| compound | space group | case | method | result |
|---|---|---|---|---|
| ZrTi3O8 | #10 | biaxial ε_∥ = +1.5%, (100) plane | GGA-PBE | volume 11.4 A^3/atom |
| LiVS2 | #12 | - | GGA-PBE | near-Fermi-level density of states (DOS, window half-width ≈ 0.4 eV) 0.561 states/eV per atom; highest spin magnetic moment among all atomic sites 1.325 Bohr magnetons |